DFT results

With r2SCAN meta-GGA, we obtain for MnCa2AsN (P4/mmm, tetragonal) a bulk modulus of 78 GPa. With r2SCAN+rVV10, we obtain for MgRb2SiTe2Se2 (P-42_1m, tetragonal) a volume of 31.3 Å³/atom. With r2SCAN+rVV10, we obtain for Zn4CuLaSr3Na2Si5 (R3m, rhombohedral) a volume of 22.4 Å³/atom. Calculations on PdCs4Te2Cl2 (Cmmm, orthorhombic) with r2SCAN+rVV10 yield a density of 4.90 g/cm³, an energy above competing phases of 27 meV/atom and a cohesive energy of 3.25 eV/atom. With DD-RSH-CAM with spin-orbit coupling, we obtain for TlLi3F6 (P2_1/c, monoclinic) a theoretical band gap of 8.85 eV. Calculations on the (0001) surface of Ni9CdInSnN3 (R3m) with r2SCAN meta-GGA yield an adsorption energy of H by r2SCAN of -1.23 eV. With DFT (PBEsol), we obtain for α-Y2Si2O7 (P-1, triclinic) a bulk modulus of 110 GPa. Measurements on Y2Si2O7 (γ, P21/c) find a bulk modulus of 112 GPa (ceramic). Calculations on the (100) surface of NbFeSn (Pnma) with r2SCAN meta-GGA yield a work function of 3.67 eV. Calculations on CoFe4Sb4 (I4/m, tetragonal) with r2SCAN, with faces that a learned potential relaxed and DFT didn't yield a formation energy of a 5 nm particle, from slabs that a learned potential relaxed and DFT didn't of 0.212 eV per atom. With r2SCAN meta-GGA, we obtain for GaZr3O (Cmcm, orthorhombic) a density of 7.04 g/cm³, an energy above competing phases of -2 meV/atom, a cohesive energy of 6.05 eV/atom and a states at Fermi level of 0.47 per eV per atom. With r2SCAN meta-GGA, we obtain for Mg5Li6Sb4O16F4 (I-4, tetragonal) a net magnetic moment of 0.00 μB/atom. With r2SCAN meta-GGA, we obtain for NiInO3 (R3) a volume of 10.8 Å³/atom. With r2SCAN meta-GGA, we obtain for Al4AsP3 (Pmn2_1, orthorhombic) a shear modulus of 48 GPa and a Young's modulus of 122 GPa. Calculations on TiScCN (P4/mmm, tetragonal) with r2SCAN meta-GGA yield a net magnetic moment of 0.00 μB/atom. With r2SCAN+rVV10, we obtain for the (100) surface of MgTe (Fm-3m) a surface energy of 0.41 J/m2. Calculations on Ni9SiTe2 (I4/mmm, tetragonal) with r2SCAN meta-GGA yield a volume of 12.0 Å³/atom. With the study of a defect (r2SCAN+rVV10, against HSE06's band edges), we obtain for a Na substitutional on Cd (NaCd) in Cd2MgCs2Te4 (Ibam, orthorhombic) a defect's formation energy in mid-gap, under the growth that favours it of -0.11 eV. Calculations on a (110)-oriented La4LiTe5 surface (I4, tetragonal) with r2SCAN+rVV10 yield a surface energy of 0.70 J/m2. Calculations on a neutral Br vacancy in Ba4AsTe2Br (R-3m) (Br-rich) with r2SCAN+rVV10 yield a formation energy of 4.30 eV. Calculations on Ti3TaNi12 (Im-3m) with r2SCAN meta-GGA yield a volume of 11.6 Å³/atom. With r2SCAN meta-GGA, we obtain for NaLi2Ga4SbTe6 (P1) a net magnetic moment of 0.00 μB/atom. Calculations on the (001) surface of SrIrGa4 (Pmma) with r2SCAN meta-GGA yield a work function of 2.91 eV. With r2SCAN meta-GGA, we obtain for Ti10O19 (P-1, triclinic) (remark: the magnetic order is undecided) a net magnetic moment of 0.07 μB/atom. Calculations on Ir2SrSi2 (P4/nmm, tetragonal) with r2SCAN meta-GGA yield a volume of 17.6 Å³/atom.